Calculated properties

When a surface Ru atom (bonded to 9 Ru, and to C of the adsorbate; 0.1 Å above the adsorbate-free surface's top heavy atom; one of 2 alike) beside the adsorbed product of the step W(CO)5* → W(CO)4* + CO* (earlier: W(CO)6 dissociates at its bond to CO) on adsorbate-free Ru(0001) (surface coverage 0.99 nm⁻²) is calculated with r2SCAN+rVV10 (remark: the product may have lower forms), the smallest bonded Ru–Ru distance is 2.65 Å, the longest Ru–Ru bond length is 2.78 Å and the Ru–C bond length to the adsorbate is 1.88 Å.